CH3CH2I* → CH3CHI* + H* on Ir(111) precovered with 2.9 PF3/nm², A = 1.03 nm² | harmonic transition-state theory on optB88-vdW//rev-vdW-DF2 (remark: the same calculation in rev-vdW-DF2 missed its lab check on clean surfaces' barriers; further bonds break past the saddle) | log10 k_fwd (s⁻¹) at 200 °C: 1.5 | log10 k_fwd (s⁻¹) at 300 °C: 3.4 | log10 k_fwd (s⁻¹) at 400 °C: 4.7
Si3H8(a) → SiH3SiH2SiH2(a) + H(a) on Ti5Si3(0001)-Si/Ti | harmonic transition-state theory on rev-vdW-DF2 (remark: this method missed its lab check on barriers; the program warned about an electronic state; it probably has a faster way to split) | log10 k_fwd (s⁻¹) at 200 °C: 9.9 | log10 k_fwd (s⁻¹) at 300 °C: 10.3 | log10 k_fwd (s⁻¹) at 400 °C: 10.6 | reactive sticking coefficient at 300 °C (log10): 0.0